DFT results

r2SCAN meta-GGA predicts that interstitial H near the interface of orthorhombic HfO2(100) on amorphous Al2O3 (3.5 Å into the amorphous Al2O3 from interface 1, bonded to 1 O at charge +1, bonded to 2 Al at charge -1) (remark: one site in one model; its depth differs with its charge; the same calculation in HSE06 missed its lab check) has a transition level above valence band of orthorhombic HfO2 (+1/-1) of 3.27 eV.

HISS gives a single oxygen vacancy near the interface between (100)-oriented orthorhombic HfO2 and the amorphous SiO2 beneath it (within a-SiO2, 3.0 Å beyond interface 1, first shell of 2 Si) (remark: one site in one model; the same calculation in HSE06 missed its lab check) a transition level above valence band of orthorhombic HfO2 (+2/0) of 2.92 eV.